Simulation summary

- cubic SnRh₄La [F4̄3m]: DFT-r2SCAN per-atom electron population of the occupied Sn(5s) states 1.4, barycentre of the filled part of the Sn 5s band referenced to the Fermi energy -7.43 eV, per-atom electron population of the occupied Sn(5p) states 2.3, barycentre of the filled part of the Sn 5p band referenced to the Fermi energy -3.51 eV